Calculated properties

An In atom (bonded to 5 O at 2.09 to 2.20 Å) in amorphous In-Ga mixed oxide with a molar In-to-Ga ratio of 1:2 (no defects, quench #7) was studied in r2SCAN with semicore states (remark: such values missed their lab check, which had only other elements; a learned potential made the glass), where its quadrupole coupling constant C_Q of ¹¹⁵In equals -59 MHz.
Within LAK on r2SCAN geometries, an In atom (bonded to 6 O; 3.23 Å from the defect) at an O vacancy (charge +2; the missing O was bonded to 1 In and 2 Zn; nearest metals In at 2.2 Å, Zn at 2.3 Å, Zn at 2.5 Å, In at 3.2 Å and In at 3.7 Å) in amorphous In-Zn mixed oxide with a molar In-to-Zn ratio of 5:1 (remark: such values missed their lab check, which had only other elements; a learned potential made the glass) is found to have a quadrupole coupling constant C_Q of ¹¹⁵In of -226 MHz.
An In atom (bonded to 5 O at 2.05 to 2.26 Å) in amorphous In-Ga-Zn-O (In:Ga:Zn = 5:1:3) (no defects, quench #5) was studied in r2SCAN with semicore states (remark: such values missed their lab check, which had only other elements; a learned potential made the glass), where its quadrupole coupling constant C_Q of ¹¹⁵In equals 130 MHz.
Within r2SCAN with semicore states, an In atom (bonded to 5 O at 2.08 to 2.25 Å) in amorphous In-Ga-Zn oxide (In:Ga:Zn = 2:3:1) (defect-free, quenched sample 5) (remark: such values missed their lab check, which had only other elements; a learned potential made the glass) is found to have a quadrupole coupling constant C_Q of ¹¹⁵In of -290 MHz.
Within r2SCAN with semicore states, an In atom (bonded to 5 O at 2.04 to 2.19 Å) in amorphous In-Ga-Zn-O (In:Ga:Zn = 2:1:2) (no defects, quench #7) (remark: such values missed their lab check, which had only other elements; a learned potential made the glass) is found to have a quadrupole coupling constant C_Q of ¹¹⁵In of 211 MHz.
An In atom (bonded to 6 O; 3.84 Å from the defect) at interstitial H (charge -1; as H on metal; nearest metals Zn at 1.6 Å, In at 1.9 Å, Zn at 2.2 Å, In at 3.2 Å and In at 3.2 Å) in amorphous In-Zn oxide (In:Zn = 1:1) was studied in r2SCAN meta-GGA (remark: such values missed their lab check, which had only other elements; a learned potential made the glass; usually not the lowest form at this charge), where its quadrupole coupling constant C_Q of ¹¹⁵In equals 79 MHz and its quadrupolar asymmetry parameter ηQ equals 0.52.
An In atom (bonded to 6 O; 2.76 Å from the defect) at interstitial H (charge -1; as H on metal; nearest metals In at 1.7 Å, In at 2.2 Å, In at 2.6 Å, In at 2.8 Å and In at 2.9 Å) in non-crystalline In₂O₃ was studied in r2SCAN meta-GGA (remark: such values missed their lab check, which had only other elements; a learned potential made the glass; usually not the lowest form at this charge), where its quadrupole coupling constant C_Q of ¹¹⁵In equals 143 MHz and its quadrupolar asymmetry parameter ηQ equals 0.72.
Within HSE06 on r2SCAN geometries, an In atom (bonded to 6 O; 3.95 Å from the defect) at an O vacancy holding one H (charge +1; as H on metal; the missing O was bonded to 3 In and 1 Zn; nearest metals Zn at 2.0 Å, In at 2.1 Å, In at 2.2 Å, In at 2.8 Å and In at 3.5 Å) in amorphous In-Zn mixed oxide with a molar In-to-Zn ratio of 2:1 (remark: such values missed their lab check, which had only other elements; a learned potential made the glass) is found to have a quadrupole coupling constant C_Q of ¹¹⁵In of 195 MHz.
Within r2SCAN meta-GGA, an In atom (bonded to 6 O; 3.62 Å from the defect) at interstitial H (charge -1; as H on metal; nearest metals In at 1.8 Å, In at 2.0 Å, In at 3.0 Å, In at 3.4 Å and Ga at 3.5 Å) in amorphous In-Ga mixed oxide with a molar In-to-Ga ratio of 2:1 (remark: such values missed their lab check, which had only other elements; a learned potential made the glass; usually not the lowest form at this charge; includes a lasting rearrangement of the glass) is found to have a quadrupole coupling constant C_Q of ¹¹⁵In of -174 MHz and a quadrupolar asymmetry parameter ηQ of 0.66.
Within r2SCAN meta-GGA, an In atom (neighbours O at 2.08, 2.10, 2.26, 2.30 and 2.61 Å; H at 1.83 Å; nearest metal In at 3.44 Å; 1.83 Å from the defect) at interstitial H (charge -1; as H on metal; nearest metals In at 1.8 Å, In at 1.9 Å, Zn at 3.0 Å, In at 3.2 Å and Ga at 3.2 Å) in amorphous In-Ga-Zn-O (In:Ga:Zn = 3:2:1) (remark: such values missed their lab check, which had only other elements; a learned potential made the glass; usually not the lowest form at this charge; includes a lasting rearrangement of the glass) is found to have a quadrupole coupling constant C_Q of ¹¹⁵In of 199 MHz and a quadrupolar asymmetry parameter ηQ of 0.44.
Within LAK on r2SCAN geometries, an In atom (bonded to 5 O at 2.06 to 2.28 Å) in amorphous In-Ga-Zn-O (In:Ga:Zn = 2:1:3) (no defects, quench #5) (remark: such values missed their lab check, which had only other elements; a learned potential made the glass) is found to have a quadrupole coupling constant C_Q of ¹¹⁵In of -188 MHz.
An In atom (bonded to 6 O; 2.76 Å from the defect) at an O vacancy holding two H (charge +2; as one H on metal and a hydroxyl; the missing O was bonded to 1 Ga and 2 Zn; nearest metals Ga at 1.9 Å, Zn at 2.0 Å, Zn at 2.5 Å, Ga at 3.3 Å and Zn at 3.4 Å) in amorphous In-Ga-Zn-O (In:Ga:Zn = 1:1:2) was studied in HSE06 on r2SCAN geometries (remark: such values missed their lab check, which had only other elements; a learned potential made the glass), where its quadrupole coupling constant C_Q of ¹¹⁵In equals -98 MHz.